## C18H16FNO2S2 (P-1, triclinic)
r²SCAN+rVV10 results
nearest neighbours (C–H): 1.08 Å
nearest neighbours (C–N): 1.30 Å
nearest neighbours (C–F): 1.35 Å
nearest neighbours (C–C): 1.38 Å
nearest neighbours (O–S): 1.45 Å
nearest neighbours (C–S): 1.73 Å

## Cs4Au3 (I-43d, cubic)
DFT (r2SCAN) results
wavelength (dip in reflectance): 650 nm
reflectance (dip in reflectance): 2 %

## RbK2VF5 (Immm, orthorhombic)
r²SCAN+U results
mean Bader basin volume (Rb): 26.1 Å³
mean Bader basin volume (K): 19.1 Å³
mean Bader basin volume (V): 9.9 Å³
mean Bader basin volume (F): 15.7 Å³

## double perovskite NiMnSc2O6
r²SCAN+U results
electrons per atom (filled shells, O 2p): 5.0
band centre from the valence band top (filled shells, O 2p): -3.00 eV

## La3ReO8 (Cmcm, orthorhombic)
DFT (r2SCAN) results
energy above hull: 17 meV/atom
cohesive energy: 6.59 eV/atom
density: 7.19 g/cm³
formation energy with spin-orbit coupling: -3.084 eV/atom

## LiPaTiO5 (C2/c)
DFT (r2SCAN) results
electron density of states mass: 12 m_e
effective density of conduction states at 300 K: 1e+21 per cm³
distance to the next conduction band: 0.00 eV
hole mass: 4.6 m_e
hole density of states mass: 8.4 m_e
effective density of valence states at 300 K: 6.1e+20 per cm³

## CrTiSnO6 (P42nm)
r²SCAN+U results
energy above hull: 67 meV/atom
density: 5.44 g/cm³
formation energy with spin-orbit coupling: -2.380 eV/atom

## C7H4S3 (C2/c)
r²SCAN+rVV10 shifted to the HSE06 gap results
calculated onset above band gap: 0.00 eV
onset of direct absorption at 10 per μm: 2.43 eV
direct absorption at 589 nm: 0.00 per μm
efficiency of an ideal solar cell 0.5 μm thick by direct absorption: 14.3 %

## NbFe2B (Cmcm, orthorhombic)
DFT (r2SCAN) results
plasma frequency: 2.21 eV
rms Fermi velocity: 1.81 ×10⁵ m/s
resistivity times mean free path: 19.6 ×10⁻¹⁶ Ω m²
lowest plasma frequency: 1.52 eV
highest plasma frequency: 2.76 eV
resistivity times mean free path along best axis: 12.5 ×10⁻¹⁶ Ω m²

## Rb4Nb2Si8O23 (P-1)
r²SCAN shifted to the HSE06 gap results
refractive index at 589 nm (at 15° from c): 1.63
refractive index at 589 nm (at 52° from a): 1.64
refractive index at 589 nm (at 38° from a): 1.68

## Sb2Se (C2/m, monoclinic)
r²SCAN+rVV10 results
shear modulus: 28.8 GPa
Young's modulus: 74.5 GPa
Poisson ratio: 0.29
density: 6.52 g/cm³
hydrostatic bulk modulus: 58.8 GPa
universal anisotropy index: 4.5

## ordered Ga0.5Al0.5Sb (P-4m2, tetragonal)
r²SCAN+rVV10 results
electrons per atom (filled shells, Ga 4s): 1.1
band centre from the valence band top (filled shells, Ga 4s): -6.86 eV
electrons per atom (filled shells, Ga 4p): 2.0
electrons per atom (filled shells, Al 3p): 1.9
electrons per atom (filled shells, Sb 5s): 1.4
band centre from the valence band top (filled shells, Sb 5s): -9.57 eV

## Y2Au2Zn3 (C2/m, monoclinic)
DFT (r2SCAN) results
remark: metallic, and in good metals electrons carry most of the heat
bulk over shear modulus: 2.80
longitudinal sound speed: 3.87 km/s
transverse sound speed: 1.90 km/s
mean sound speed: 2.14 km/s
Debye temperature: 236 K
minimum lattice thermal conductivity: 0.59 W/(m K)

## La2RhZn6 (P-3m1)
DFT (r2SCAN) results
plasma frequency: 3.65 eV
rms Fermi velocity: 3.99 ×10⁵ m/s
resistivity times mean free path: 16.1 ×10⁻¹⁶ Ω m²
lowest plasma frequency: 3.60 eV
highest plasma frequency: 3.68 eV
resistivity times mean free path along best axis: 15.9 ×10⁻¹⁶ Ω m²

## SrPrCuSe2S (Cmcm)
DFT (r2SCAN) results
electron density of states mass: 0.66 m_e
effective density of conduction states at 300 K: 1.4e+19 per cm³
distance to the next conduction band: 0.40 eV
hole mass: 1.1 m_e
hole density of states mass: 1.4 m_e
effective density of valence states at 300 K: 4e+19 per cm³

## TaPdPt2 (Pmmn, orthorhombic)
DFT (r2SCAN) results
nearest neighbours (Ta–Pt): 2.76 Å
nearest neighbours (Pd–Pt): 2.77 Å

## PbThF6 (P2/c, monoclinic)
hybrid DFT (HSE06) results
calculated least direct gap: 7.28 eV
calculated band gap with spin-orbit coupling: 6.57 eV
calculated least direct gap with spin-orbit coupling: 6.61 eV

## FeNi3Ge (C2/c, monoclinic)
DFT (r2SCAN) results
electrons per atom (filled shells, Ge 4p): 3.3
band centre from the Fermi level (filled shells, Ge 4p): -4.94 eV

## VW4Cr (P4/mmm, tetragonal)
DFT (r2SCAN) results
plasma frequency: 6.35 eV
rms Fermi velocity: 7.52 ×10⁵ m/s
resistivity times mean free path: 9.86 ×10⁻¹⁶ Ω m²
lowest plasma frequency: 6.18 eV
highest plasma frequency: 6.43 eV
resistivity times mean free path along best axis: 9.79 ×10⁻¹⁶ Ω m²

## SrCd(OH)2Cl2 (P3m1)
r²SCAN+rVV10 results
distance to the next valence band: 0.08 eV

## Rb3BeH5 (I4/mcm, tetragonal)
DFT (r2SCAN) results
mean electron effective mass: 0.98 electron masses

## Ag2MnF6 (C2/m)
r²SCAN+U results
calculated band gap: 1.52 eV

## Cs2CeScSe4 (P-3m1, trigonal)
r²SCAN+rVV10 results
site moments (Ce): 1.00 μB

## VPt4 (I4/m)
DFT (r2SCAN) results
formation energy: -0.39 eV per atom